Calculated properties

According to CCSD(T)//ωB97X-D3(BJ), dissociative electron capture by gaseous SiHI₂ to give SiHI⁻ and atomic iodine (remark: not checked against measurements) has a thermochemical threshold at 0 K of 0.33 eV.
At the ωB97M-V//ωB97X-D3(BJ) level, the electron-induced dipolar dissociation of gaseous SnF₃I into F⁻ and SnF₂I⁺ (remark: not checked against measurements) shows a thermochemical threshold at 0 K of 10.14 eV.
At the ωB97M-V//ωB97X-D3(BJ) level, the gas-phase ion-pair formation e⁻ + SnMe3(GeH3) → SnMe3⁺ + GeH3⁻ + e⁻ (remark: not checked against measurements) shows a thermochemical threshold at 0 K of 7.43 eV.
According to ωB97M-V//ωB97X-D3(BJ), the gas-phase dissociative electron attachment e⁻ + V(O)Me3 → V(O)Me2⁻ + CH3 (remark: not checked against measurements; unsure, as CCSD(T) disagrees) has a thermochemical threshold at 0 K of 0.66 eV.
According to B2GP-PLYP-D3(BJ)//ωB97X-D3(BJ), gas-phase PF₃⁺ formation via e⁻ + Rh(PF₃)₃ → Rh(PF₃)₂ + PF₃⁺ + 2e⁻ (remark: not checked against measurements) has a thermochemical threshold at 0 K of 12.70 eV.
At the PBE0-D3(BJ)//ωB97X-D3(BJ) level, the gas-phase dissociative ionization e⁻ + BMe(NEt2) → B(NEt2) + CH3⁺ + 2 e⁻ (remark: not checked against measurements) shows a thermochemical threshold at 0 K of 13.13 eV.
At the r2SCAN-D4//ωB97X-D3(BJ) level, the gas-phase dissociative ionization e⁻ + BH2(OSiMe3) → BH2 + OSiMe3⁺ (rearranged) + 2 e⁻ (remark: not checked against measurements) shows a thermochemical threshold at 0 K of 12.37 eV.
According to B2GP-PLYP-D3(BJ)//ωB97X-D3(BJ), the electron-induced loss of a singly charged chlorine cation from gas-phase SiCl₃(SH) leaving neutral SiCl₂(SH) and 2 free electrons (remark: not checked against measurements) has a thermochemical threshold at 0 K of 17.44 eV.
At the B2GP-PLYP-D3(BJ)//ωB97X-D3(BJ) level, the gas-phase ion-pair formation e⁻ + Si(CF3)F → SiF⁺ + CF3⁻ + e⁻ (remark: not checked against measurements) shows a thermochemical threshold at 0 K of 8.60 eV.
According to ωB97M-V//ωB97X-D3(BJ), dissociative electron ionisation of an isolated AlCl₂(NH₃) molecule into AlCl(NH₃)⁺, atomic chlorine and 2 outgoing electrons (remark: not checked against measurements) has a thermochemical threshold at 0 K of 10.88 eV.
According to ωB97M-V//ωB97X-D3(BJ), the gas-phase dissociative ionization e⁻ + FeCl → Fe + Cl⁺ + 2 e⁻ (remark: not checked against measurements; a ground state's spin is unsure) has a thermochemical threshold at 0 K of 16.32 eV.
According to B2GP-PLYP-D3(BJ)//ωB97X-D3(BJ), the IrO₂Cl + Cl⁻ channel of DEA to gaseous IrO₂Cl₂ (remark: not checked against measurements; spin-contaminated) has a thermochemical threshold at 0 K of -2.60 eV.
According to PBE0-D3(BJ)//ωB97X-D3(BJ), the electron-induced dipolar dissociation of gaseous CoCl₂(PH₃) into Cl⁻ and CoCl(PH₃)⁺ (remark: not checked against measurements) has a thermochemical threshold at 0 K of 7.54 eV.
According to r2SCAN-D4//ωB97X-D3(BJ), the gas-phase ion-pair formation e⁻ + SO2F2 → SO2F⁺ + F⁻ + e⁻ (remark: not checked against measurements) has a thermochemical threshold at 0 K of 11.78 eV.
According to B2GP-PLYP-D3(BJ)//ωB97X-D3(BJ), the gas-phase dissociative electron attachment e⁻ + GeMe3(NH2) → GeMe3 + NH2⁻ (remark: not checked against measurements) has a thermochemical threshold at 0 K of 3.13 eV.
According to PBE0-D3(BJ)//ωB97X-D3(BJ), the gas-phase dissociative ionization e⁻ + Ru(PhEt)(cod) → Ru(PhEt) + cod⁺ + 2 e⁻ (PhEt: ethylbenzene, cod: 1,5-cyclooctadiene) (remark: not checked against measurements; the double hybrid and the other functionals disagree) has a thermochemical threshold at 0 K of 12.05 eV.
According to r2SCAN-D4//ωB97X-D3(BJ), the gas-phase dissociative electron attachment e⁻ + WCp(NO) → W(NO)⁻ + Cp (remark: not checked against measurements; a ground state's spin is unsure) has a thermochemical threshold at 0 K of 2.62 eV.
According to ωB97M-V//ωB97X-D3(BJ), the gas-phase dissociative ionization e⁻ + InEt2Cl → InEtCl⁺ + C2H5 + 2 e⁻ (remark: not checked against measurements) has a thermochemical threshold at 0 K of 9.24 eV.
According to ωB97M-V//ωB97X-D3(BJ), the gas-phase dissociative ionization e⁻ + GeH3(OMe) → GeH3⁺ + OCH3 + 2 e⁻ (remark: not checked against measurements) has a thermochemical threshold at 0 K of 11.53 eV.
At the CCSD(T)//ωB97X-D3(BJ) level, the gas-phase dissociative electron attachment e⁻ + Al(OiPr) → Al + OiPr⁻ (remark: not checked against measurements) shows a thermochemical threshold at 0 K of 3.33 eV.
According to B2GP-PLYP-D3(BJ)//ωB97X-D3(BJ), the reaction WF₅(NH₂)(g) + e⁻ → WF₅⁺(g) + NH₂⁻(g) + e⁻ (remark: not checked against measurements) has a thermochemical threshold at 0 K of 11.78 eV.
According to B2GP-PLYP-D3(BJ)//ωB97X-D3(BJ), the gas-phase dissociative ionization e⁻ + NbO(OMe)3 → NbO(OMe)2⁺ + OCH3 + 2 e⁻ (remark: not checked against measurements) has a thermochemical threshold at 0 K of 11.66 eV.
According to r2SCAN-D4//ωB97X-D3(BJ), the gas-phase dissociative ionization e⁻ + SiMe2Cl → SiMeCl + CH3⁺ + 2 e⁻ (remark: not checked against measurements) has a thermochemical threshold at 0 K of 12.66 eV.
According to r2SCAN-D4//ωB97X-D3(BJ), the gas-phase dissociative electron attachment e⁻ + ReO3(OMe) → ReO2(OMe) + O⁻ (remark: not checked against measurements) has a thermochemical threshold at 0 K of 4.85 eV.